Task: estimate the DFT-r2SCAN result for Y12ScIn3 (P4/mmm, No. 123).
Answer: magnetic moment 0.4 μB/atom

Task: estimate the DFT-r2SCAN result for ordered Hf0.5Ti0.5Cu2 (Cmmm, No. 65).
Answer: log moment slope with log volume 0.97 and hydrostatic bulk modulus 148 GPa

Task: estimate the r2SCAN with spin–orbit coupling result for K2CrBr4 (P4/mmm, No. 123).
Answer: magnetic anisotropy constant 0.24 MJ/m³ and magnetic anisotropy energy 0.35 meV per magnetic atom

Task: estimate the DFT-r2SCAN result for RuGa6 (Cmcm, No. 63).
Answer: colour CIELAB (L*) 83, colour CIELAB (a*) 1, colour CIELAB (b*) 1 and colour CIELAB (C*) 1

Task: estimate the DFT-r2SCAN result for L12 TiIr3 (remark: metallic, and in good metals electrons carry most of the heat).
Answer: electronic thermal conductivity by Wiedemann Franz at 300 K 55 W/(m K), bulk over shear modulus 1.74, longitudinal sound speed 5.58 km/s, transverse sound speed 3.18 km/s, mean sound speed 3.54 km/s, Debye temperature 434 K and minimum lattice thermal conductivity 1.1 W/(m K)

Task: estimate the DFT-r2SCAN result for ZrFeCo2 (R-3m, No. 166).
Answer: formation energy -0.2 eV/atom

Q: What does DFT-r2SCAN give for Nb4SiC2As (P-6m2, No. 187)?
A: The plasma frequency is 4.11 eV, the rms Fermi velocity is 5.57 ×10⁵ m/s, the resistivity times mean free path is 17.1 ×10⁻¹⁶ Ω m², the lowest plasma frequency is 3.88 eV, the highest plasma frequency is 4.52 eV and the resistivity times mean free path along best axis is 13.8 ×10⁻¹⁶ Ω m².

Q: What does r2SCAN+U shifted to the HSE06 gap give for Ba2SmMoO6 (P-1)?
A: The refractive index at 589 nm (at 28° from a) is 2.26, the refractive index at 589 nm (at 60° from c) is 2.27 and the refractive index at 589 nm (at 12° from b) is 2.31.